First-principles data

At the PET-OMat-S+D3(BJ) (machine-learned potential) level, a neutral In self-interstitial (In<sub>i</sub>) in As1 In1 (32-atom cell, In-rich) shows an energy of formation of 2.12 eV.
At the GGA-PBEsol level, a neutral vacant C site (VC) (next to 4 W) in trigonal C2 Si1 W1 [#156] (32-atom cell, from the pure elements) shows an energy of formation of 0.03 eV.
According to GGA-PBEsol, a neutral O self-interstitial (O<sub>i</sub>) in orthorhombic Ge1 O8 Si1 Sn2 [#35] (48-atom cell, from the pure elements) has an energy of formation of 2.50 eV.
According to PET-OMat-S+D3(BJ) (machine-learned potential), a neutral Hf interstitial in HfSSe [P2/m] (24-atom cell, from the pure elements) has an energy of formation of -1.12 eV.
At the PET-MAD-S 1.6 (machine-learned potential) level, a neutral vacant Cu site (VCu) in cubic Cu2 Na1 [#227] (48-atom cell, Cu-rich) shows an energy of formation of 0.89 eV.
According to GGA-PBEsol, a neutral vacant S site (VS) in tetragonal S1 Se1 Zn2 [#115] (under -1% of biaxial strain in the (001) plane, 32-atom cell, from the pure elements) (remark: doubtful: it includes the strain energy of another functional's geometry) has an energy of formation of 3.86 eV.
According to GGA-PBEsol, a neutral B interstitial (B<sub>i</sub>) in tetragonal Al5 Cu1 Mo2 [#123] (32-atom cell, from the pure elements) has an energy of formation of 0.76 eV.
According to r²SCAN, a neutral vacant P site (VP) in filled skutterudite LaFe<sub>4</sub>P<sub>12</sub> (34-atom cell, from the pure elements) (remark: doubtful: it includes the strain energy of another functional's geometry) has an energy of formation of 2.96 eV.
At the MACE-MPA-0 (machine-learned potential) level, a neutral O vacancy (site 1 of 5) in MgLa2GeO6 [Pmm2] (30-atom cell, from the pure elements) shows an energy of formation of 4.07 eV.
At the GGA-PBE level, a neutral Au vacancy (8-fold site) in InAu2BiSb2 [R3m] (24-atom cell, from the pure elements) shows an energy of formation of 0.48 eV.
At the PET-OMAD-S (machine-learned potential) level, a neutral Cu interstitial in half-Heusler ScPdSb [F-43m] (24-atom cell, from the pure elements) shows an energy of formation of 1.04 eV.
At the GGA-PBEsol level, a neutral vacant O site (Va<sub>O</sub>) (site 8 of 8) in monoclinic Hf1 O8 Ti2 V1 [#6] (24-atom cell, from the pure elements) shows an energy of formation of 5.89 eV.
According to r²SCAN, a neutral vacant Si site (VSi) in chalcopyrite BeSiN<sub>2</sub> [#122] (32-atom cell, from the pure elements) has an energy of formation of 9.67 eV.
At the DFT-LDA level, a neutral vacant Te site (VTe) (site 1 of 3) in monoclinic As2 Te3 [#12] (30-atom cell, Te-rich) (remark: doubtful: it includes the strain energy of another functional's geometry) shows an energy of formation of 1.58 eV.
At the PET-OMat-S (machine-learned potential) level, a neutral Tl vacancy in TlAlPAs [P3m1] (36-atom cell, from the pure elements) shows an energy of formation of 0.84 eV.
At the vdW-DF2 level, a neutral vacant Se site (VSe) (site 2 of 2) in trigonal Mo2 S2 Se1 Te1 [#156] (36-atom cell, from the pure elements) (remark: doubtful: it includes the strain energy of another functional's geometry) shows an energy of formation of 1.77 eV.